Computed values

We ran r2SCAN on the (010) surface of Y3GaO (space group Cmcm) (ending in half a plane of O over Y) and found that its specific surface energy is 1.04 J/m².
When the (010) surface of chalcocyanite (copper(II) sulfate) (half a plane of Cu termination above O) is calculated with r2SCAN, the specific surface energy is 0.65 J/m².
When Ni2NdSi2(001) (space group I4/mmm, No. 139) (half a plane of Nd termination above Si) is calculated with r2SCAN, the specific surface energy is 1.72 J/m².
We ran r2SCAN on the (101) surface of Mo5SiB2 (space group I4/mcm) (ending in half a plane of Si over Mo) and found that its specific surface energy is 3.20 J/m².
When GdTlTe2(10-14) (space group R-3m, No. 166) (Te termination above TlGd) is calculated with r2SCAN+rVV10, the specific surface energy is 0.43 J/m².
When Ti3GeC(130) (space group Cmcm, No. 63) (Ge termination above 3 Ti) is calculated with r2SCAN, the specific surface energy is 1.90 J/m².
We ran r2SCAN on NiMgGe(100) (space group Pnma, No. 62) (half a plane of Mg termination above Ni, Ge, Ge, Ni, 2 Mg and Ni) and found that its specific surface energy is 1.19 J/m².
When the (21-30) surface of ZnO (space group P63mc) (ending in ZnO over Zn2O2) is calculated with r2SCAN, the specific surface energy is 1.20 J/m².
When the (100) surface of tetragonal LaOF (space group P4/nmm) (ending in LaOF over LaOF) is calculated with r2SCAN, the specific surface energy is 0.92 J/m².
When Ag5YBa2S6(10-1) (space group C2/m, No. 12) (Ag termination above Ag) is calculated with r2SCAN, the specific surface energy is 0.51 J/m².
When V2HfSrO8(001) (space group C2/m, No. 12) (half a plane of Sr termination above O) is calculated with r2SCAN, the specific surface energy is 0.65 J/m².
We ran r2SCAN+U on TaTiFeO6(110) (space group P4_2nm, No. 102) (3 O termination above Fe2Ti2Ta2O6) and found that its specific surface energy is 0.96 J/m².
When the (100) surface of Sc3PN (space group Cmcm) (ending in Sc3PN over Sc3PN) is calculated with r2SCAN, the specific surface energy is 1.66 J/m².
We ran r2SCAN on NbZnO3F(001) (space group C2/m, No. 12) (O termination above O and ZnNbF) and found that its specific surface energy is 0.65 J/m².
We ran r2SCAN on the (111) surface of Sr(NO3)2 (strontium nitrate) (space group Pa-3, No. 205) (3 O termination above 3 O and 3 N) and found that its specific surface energy is 0.26 J/m².
We ran r2SCAN on IrNiCoTi(111) (space group Pmmm, No. 47) (IrNiCoTi termination above IrNiCoTi) and found that its specific surface energy is 2.48 J/m².
We ran r2SCAN+rVV10 on RuPr6Br10(001) (space group P-1, No. 2) (Br termination above Br, Br and Pr) and found that its specific surface energy is 0.17 J/m².
We ran r2SCAN on the (001) surface of Al2Ge2O7 (space group C2/c) (ending in Al over 2 O) and found that its specific surface energy is 1.52 J/m².
We ran r2SCAN on Pd2CoTe2(110) (space group Ibam, No. 72) (Pd termination above Te) and found that its specific surface energy is 0.86 J/m².
When the (11-20) surface of BaFe2Al9 (space group P6/mmm) (ending in half a plane of Al over 2 Al and BaFe2Al3) is calculated with r2SCAN, the specific surface energy is 1.33 J/m².
We ran r2SCAN+rVV10 on the (331) surface of antifluorite Rb2Se (space group Fm-3m) (ending in Rb over Se) and found that its specific surface energy is 0.27 J/m².
We ran r2SCAN on InCo2Y4Ge4(201) (space group C2/m, No. 12) (Y termination above Ge) and found that its specific surface energy is 1.22 J/m².
When the (111) surface of Tb3Tl5 (space group Cmcm) (ending in Tb over Tb and 2 Tl) is calculated with r2SCAN, the specific surface energy is 0.80 J/m².
When V2Zr2C3(31-1) (space group C2/m, No. 12) (V termination above Zr2C3) is calculated with r2SCAN, the specific surface energy is 2.03 J/m².
When Heusler InTiCu2(111) (space group Fm-3m, No. 225) (half a plane of In termination above Cu) is calculated with r2SCAN, the specific surface energy is 1.65 J/m².
We ran r2SCAN on MgSrSi(100) (space group Pnma, No. 62) (Sr termination above Mg) and found that its specific surface energy is 0.81 J/m².
We ran r2SCAN+rVV10 on SbAsTe3(201) (space group C2/m, No. 12) (Te termination above Te and As) and found that its specific surface energy is 0.22 J/m².
We ran r2SCAN on the (010) surface of Gd2W4O15 (space group P21/c) (ending in half a plane of O over O, O, W, O, half a plane of O and W) and found that its specific surface energy is 0.58 J/m².
When orthorhombic copper zinc silicon sulfide(110) (ZnS termination above CuS) is calculated with r2SCAN, the specific surface energy is 0.34 J/m².
When Cu2AgPS4(101) (space group I-42m, No. 121) (half a plane of Ag termination above S) is calculated with r2SCAN, the specific surface energy is 0.39 J/m².
When MnSrF6(01-12) (space group R-3m, No. 166) (F termination above 2 F) is calculated with r2SCAN+U, the specific surface energy is 0.54 J/m².
When Ta3FeS6(0001) (space group P6_322, No. 182) (half a plane of Fe termination above 3 S) is calculated with r2SCAN, the specific surface energy is 0.60 J/m².